formula  space group  functional  remark  enthalpy of mixing ΔH_mix from the Amm2 end members Cd4SSe2Te and Zn4SSe2Te [meV atom⁻¹]
orthorhombic Zn2Cd2SSe2Te  Amm2  PBEsol+D3(BJ)  doubtful: it includes the strain energy of another functional's geometry  13.57
orthorhombic ZnCd7S2Se4Te2  Imm2  HSE06 hybrid DFT  -  20.69
monoclinic Zn5Cd3S2Se4Te2  Cm  vdW-DF3-opt1  doubtful: it includes the strain energy of another functional's geometry  17.06